Computed values

Calculations on a missing N atom near the SiO2-on-Si3N4 interface (interface 1, depth 4.6 Å into a-Si3N4, 3 silicon neighbors) with HISS (remark: one site in one model; the same calculation in HSE06 missed its lab check) yield an Et − Ev (0/-1), a-Si3N4 of 3.66 eV.